Computed values

Al₉Mg₅ (#166), neutral magnesium antisite on the aluminum site (MgAl) (site 1 of 3), 56 atoms per supercell by HISS → density of states within about 0.4 eV of the Fermi level 0.350 states/eV per atom